Crystal  Symmetry  System  Functional  Result
hexagonal hafnium diboride  P6/mmm, #191  at the lattice parameters of NbB2  DFT (PBEsol)  density of states N(E) averaged over approximately EF ± 0.2 eV 0.094 states/eV per atom
orthorhombic Al3BP2As2  Pmm2, #25  -  DFT (PBE)  mean atomic volume 19.7 A^3/atom